Calculated properties

RuRbTeO6 [P312]
functional: DFT-r2SCAN
hole mass (in the ab plane): 8.3 m_e

ThS2Br2 [C2/m]
functional: r2SCAN+rVV10
hole mass (along [101]): 1.5 m_e
hole mass (at 2° from [10−1]): 14 m_e

SrTeS3 [P21/m]
functional: r2SCAN+rVV10
hole mass (at 11° from [10−1]): 0.51 m_e
hole mass (at 15° from [101]): 0.76 m_e
hole mass (along b): 1.4 m_e

Na2B2S5 [Pnma]
functional: DFT-r2SCAN
hole mass (along b): 1.5 m_e
hole mass (along c): 4.0 m_e